1. undercoordinated Si atom with three O neighbours near the interface in model 2 of SiO2 on Si(001), 2.6 Å into the amorphous SiO2 from interface 1, total charge 0, reaction: Si-H + NH3 → Si-NH2 + H2: hybrid DFT (HSE06) (remark: one path at one site in one model; an end point may not be fully relaxed; not checked against measurements) E_rel of the initial state (ref. charge-neutral passivated site alone and free NH3) 0.03 eV, final-state energy minus the summed energies of the separate neutral passivated site and gas-phase NH3 molecule -0.10 eV